{"formula": "Sc16Se15N", "sg": "Im-3m", "xc": "MS1", "density of states within about 0.4 eV of the Fermi level [states/eV per atom]": 0.570}
{"formula": "Ni2SnSb", "case": "slab cut parallel to the (010) plane, film thickness ~10 Å, plane indexed on the ordered lattice, Au replacing the outermost Sn atoms", "xc": "HISS", "calculated band gap [eV]": 0.00}
{"formula": "TaCo2", "sg": "Fd-3m", "case": "Sn_Co defect, 1/16 substitution", "xc": "PBEsol", "lattice constant a [Å]": 6.718, "mean distance from the doped site to its 6 nearest neighbours [Å]": 2.464, "change in volume per atom [%]": 3.388}
{"formula": "NbGaF6", "case": "slab cut parallel to the (001) plane, film thickness ~13 Å, plane indexed on the ordered lattice, Br replacing the outermost F atoms", "xc": "WC", "electron affinity [eV]": 4.27}
{"formula": "MgGaAs(100) slab", "sg": "C2", "case": "d_slab = 14.8 Å", "xc": "LDA", "ionization potential [eV]": 4.53}
{"formula": "Ni6AgS8", "sg": "R-3", "case": "Se_S defect (next to 1 Ag and 3 Ni), 1/16 substitution", "xc": "PET-MAD-S 1.6 (machine-learned potential)", "substitution energy [eV]": 0.32}
{"formula": "Zn7S6Se", "sg": "R3m", "case": "V_Zn (q = 0) defect (site 2 of 7), cell size N_atoms = 42", "xc": "r2SCAN", "remark": "doubtful: the moment doesn't fit the electron count, so bands are partly filled on this k-mesh", "net spin moment of the cell [μB]": 0.995, "largest spin moment on one atom [μB]": 0.183}
{"formula": "D019 Fe3Sn", "sg": "P63/mmc", "case": "In substituting for Fe, 1 in 18", "xc": "PBEsol+DMFT", "largest lasting moment of a d shell in the paramagnet [μB]": 2.089, "largest instantaneous moment of a d shell [μB]": 2.475}
{"formula": "LaMn2SiN(100) slab", "sg": "Cmcm", "case": "d_slab = 5.7 Å", "xc": "HSE06", "remark": "not the ground state; doubtful: it includes the strain energy of another functional's geometry", "surface energy [J/m²]": 1.55}
{"formula": "ScPt2Ag", "sg": "I4/mmm", "case": "V_Sc (q = 0) defect, relative to the pure elements, supercell of 32 atoms", "xc": "HSE06", "remark": "doubtful: it includes the strain energy of another functional's geometry", "defect formation energy [eV]": 4.79}
{"formula": "KAsF6(001) slab", "sg": "C2/m", "case": "d_slab = 12.6 Å", "xc": "HSE06", "electron affinity [eV]": 2.98}
{"formula": "Mn4Fe3RuNi4Ga4", "sg": "P-43m", "xc": "PBEsol", "energy of formation [eV per atom]": -0.19}
{"formula": "Y6C2N(010) slab", "sg": "C2/m", "case": "d_slab = 3.5 Å", "xc": "r2SCAN", "work function [eV]": 2.80}
{"formula": "CdHgTe2", "sg": "I-42d", "case": "(110) surface, 9.2 Å film", "xc": "EV93", "electron affinity [eV]": 3.59}
{"formula": "CoCuAl2", "sg": "Cmme", "xc": "r²SCAN+rVV10", "density of states within about 0.4 eV of the Fermi level [states/eV per atom]": 0.146}
{"formula": "AgCu3In", "sg": "P-1", "xc": "PBEsol", "energy of formation [eV per atom]": 0.04}
{"formula": "In2GeTe6", "sg": "C2/c", "case": "(100) surface, 12.4 Å film", "xc": "vdW-DF2", "electron affinity [eV]": 4.82}
{"formula": "CaMg2S3(010) slab", "sg": "Immm", "case": "d_slab = 13.5 Å", "xc": "PBEsol", "surface energy [J/m²]": 0.44}
{"formula": "RuIrCu2Al8", "sg": "C222", "case": "Pb_Al defect (next to 11 Al, 2 Cu, 1 Ir and 1 Ru), 1/24 substitution", "xc": "PET-OMat-S (machine-learned potential)", "substitution energy [eV]": 1.25}
{"formula": "Cd3Zn4Te7", "sg": "R3m", "case": "Ga_Zn defect (site 4 of 4), with 8.33% gallium", "xc": "r2SCAN", "lattice constant a [Å]": 4.469, "lattice constant c [Å]": 76.88, "change in volume per atom [%]": 0.932}
{"formula": "Ca2Pt3AlGe4", "sg": "P-4m2", "case": "V_Pt (q = 0) defect (4-fold site), relative to the pure elements, supercell of 30 atoms", "xc": "HSE06", "remark": "doubtful: it includes the strain energy of another functional's geometry", "defect formation energy [eV]": 2.23}
{"formula": "Sr4IrO6", "sg": "R-3c", "xc": "r2SCAN", "largest spin moment on one atom [μB]": 0.611}
{"formula": "ScZrRuIr", "sg": "F-43m", "xc": "r2SCAN", "lattice constant a [Å]": 6.476, "density [g/cm³]": 10.50, "mean distance to the nearest neighbour [Å]": 2.804, "shortest distance between two atoms [Å]": 2.804}
{"formula": "Ni7SiAl8", "sg": "I4/mmm", "case": "close pair", "xc": "r2SCAN", "shortest distance between the two Si atoms [Å]": 3.141}
{"formula": "V4ZnC2S", "sg": "P-6m2", "case": "(11-20) surface, 7.5 Å film", "xc": "r2SCAN", "density of states within about 0.2 eV of the Fermi level [states/eV per atom]": 0.738}
{"formula": "MgCd3Se2Te2", "sg": "Cmm2", "case": "Sb substituting for Cd (site 1 of 2), 1 in 12", "xc": "MVS", "net spin moment of the cell [μB]": 1.016, "largest spin moment on one atom [μB]": 0.284}
{"formula": "Hg2SiGeO6", "sg": "R-3", "xc": "TM", "volume [Å³ per atom]": 10.2}
{"formula": "InGaAl3Sb5(010) slab", "sg": "Imm2", "case": "d_slab = 8.8 Å", "xc": "HSE06", "calculated band gap [eV]": 1.23}
{"formula": "CoIn2(101) slab", "sg": "I4/mcm", "case": "d_slab = 6.3 Å", "xc": "HSE06", "density of states within about 0.2 eV of the Fermi level [states/eV per atom]": 0.301, "spin polarisation near the Fermi level [%]": 15.27}
{"formula": "Y2ZrSb3", "sg": "I4/mmm", "case": "Bi substituting for Sb (next to 2 Y and 4 Zr), 1 in 15", "xc": "PBEsol", "density of states within about 0.4 eV of the Fermi level [states/eV per atom]": 0.377}
{"formula": "α-cristobalite GeO2", "case": "P_O defect, 1/16 substitution", "xc": "AM05", "net spin moment of the cell [μB]": 1, "largest spin moment on one atom [μB]": 0.386}
{"formula": "YPd5Si", "sg": "P4/mmm", "case": "V_Si (q = 0) defect, relative to the pure elements, supercell of 28 atoms", "xc": "PBEsol", "defect formation energy [eV]": 4.43}